beta-aluminum titanate in #63, -2.4% isotropic strain within the (001) plane by DFT-PBEsol => electron effective mass 2.18 m_0
rhombohedral BiAlO3, ε = +2.4% along [11-20], all other strain components zero by MS2 => electron effective mass 0.37 m_0
Ga2InP3 in #156 by DFT-PBEsol => electron effective mass 0.19 m_0
Zn3CdGa2N2O4 in P1, +1.5% uniaxial strain along [100], other dimensions held by DFT-PBEsol => electron effective mass 0.12 m_0
HgN6 in P21/c, +1.5% biaxial strain in the (100) plane by PBEsol+D3(BJ) => electron effective mass 4.93 m_0
C8H6S2 in #14, ε = +1.5% along [001], all other strain components zero by PBEsol+D3(BJ) => electron effective mass 3.02 m_0
SbS2 in #12 by TASK => electron effective mass 0.68 m_0
scandium(III) selenide in #70 by BEEF-vdW (remark: doubtful) => electron effective mass 0.47 m_0
Ca3YNP2 in Immm by r2SCAN+rVV10 => electron effective mass 0.29 m_0
silica in #1, under uniaxial strain of +2% in the [100] direction by GLLB-SC => electron effective mass 0.64 m_0; vs experiment: SiO2 (amorphous): electron mass 0.5 m_e (film, tunnelling effective mass, thermally grown thin oxide, Fowler-Nordheim tunnelling)
ScAl2BN4 in R3m by DFT-r2SCAN => electron effective mass 3.04 m_0
CsYS2 in #166 by WC => electron effective mass 0.47 m_0
SnS2 in R-3m, at 4 GPa by TASK => electron effective mass 0.41 m_0
ordered Ge0.5Sn0.25Si0.25O2 in #47, under uniaxial strain of +2% in the [001] direction by DFT-PBEsol => electron effective mass 0.24 m_0
Mg2ZrSnO6 in R3 by DFT-PBEsol => electron effective mass 0.46 m_0
CdInGaGeN4 in I-4 by DFT-HSE06 => electron effective mass 0.15 m_0